Task: estimate the r2SCAN with HSE06 band edges result for Ge vacancy in ternary skutterudite Ge3Ir2S3 (R-3) (site 18f at 0.02 0.18 0.34).
Answer: ε(-/0) − E_v 0.24 eV, E_c − ε(-/0) 1.35 eV, ε(2-/-) − E_v 0.66 eV, E_c − ε(2-/-) 0.93 eV, ε(3-/2-) − E_v 1.26 eV and E_c − ε(3-/2-) 0.33 eV

Task: estimate the HSE06 result for Mg_Sc in orthorhombic bismuth scandium oxide (BiScO4) (Cmmm) (remark: further charges may be stable).
Answer: ε(-/0) − E_v 0.62 eV and E_c − ε(-/0) 1.13 eV

Task: estimate the r2SCAN with HSE06 band edges result for Cl_O in monoclinic LuYO2(O2) (Cm) (Wyckoff position 2a (0.59, 0, 0.78)).
Answer: ε(0/+) − E_v 2.24 eV, E_c − ε(0/+) 3.61 eV, ε(-/0) − E_v 2.65 eV and E_c − ε(-/0) 3.20 eV

Task: estimate the PBE0 result for Sn_Ga-v_Ga in monoclinic InGaZnO4 (indium gallium zinc oxide) (P2/m) (atomically ordered alloy) (remark: the host may rearrange around Sn_Ga–v_Ga(+1)).
Answer: ε(2-/+) − E_v 1.68 eV

Q: What does PBE0 give for Ti_Hf-Y_Hf in monoclinic ordered Hf0.5Zr0.5O2 (Pc) (atomically ordered alloy)?
A: The ε(-/0) − E_v is 1.11 eV, the ε(2-/-) − E_v is 4.33 eV and the ε(3-/2-) − E_v is 5.67 eV.

Q: What does HSE06 give for v_Cu in monoclinic Cu3PSe3S (Cm) (Wyckoff position 2a (0, 0, 0))?
A: The ε(-/0) − E_v is 0.04 eV and the E_c − ε(-/0) is 1.09 eV.

Task: estimate the HSE06 result for Ca_W in scheelite-type calcium wolframate.
Answer: ε(2+/4+) − E_v 1.14 eV, E_c − ε(2+/4+) 4.54 eV, ε(+/2+) − E_v 1.19 eV, E_c − ε(+/2+) 4.49 eV, ε(0/+) − E_v 1.71 eV and E_c − ε(0/+) 3.98 eV

Q: What does HSE06 give for Zr on Hf's site next to a vacancy of Hf in monoclinic HfO2 (P21/c) (remark: the host may rearrange around Zr_Hf–v_Hf(-1); Zr_Hf–v_Hf(-4) may not be converged)?
A: The ε(4-/-) − E_v is 2.08 eV and the E_c − ε(4-/-) is 3.61 eV.

Task: estimate the HSE06 result for Zr_Y in orthorhombic lanthanum yttriate (Pnma).
Answer: ε(0/+) − E_v 5.38 eV, E_c − ε(0/+) 0.95 eV, ε(2-/0) − E_v 5.47 eV, E_c − ε(2-/0) 0.86 eV, ε(3-/2-) − E_v 5.59 eV and E_c − ε(3-/2-) 0.74 eV

Task: estimate the HSE06 result for v_Ge in orthorhombic GeAsS (Pnna) (Wyckoff position 4c at (0.25, 0, 0.24)) (remark: further charges may be stable).
Answer: ε(0/2+) − E_v 0.54 eV, E_c − ε(0/2+) 2.04 eV, ε(-/0) − E_v 0.98 eV, E_c − ε(-/0) 1.61 eV, ε(2-/-) − E_v 1.95 eV and E_c − ε(2-/-) 0.64 eV

Q: What does HSE06 give for F_O in rhombohedral calcium scandium titanium oxide (CaSc2TiO6) (R3) (Wyckoff position 9b at (0.08, 0.71, 0.28)) (remark: further charges may be stable)?
A: The ε(0/+) − E_v is 4.15 eV and the E_c − ε(0/+) is 1.05 eV.

Q: What does r2SCAN give for O_P-Te_P in zinc-blende gallium monophosphide (remark: the host may rearrange around O_P–Te_P(0))?
A: The ε(0/2+) − E_v is 0.54 eV.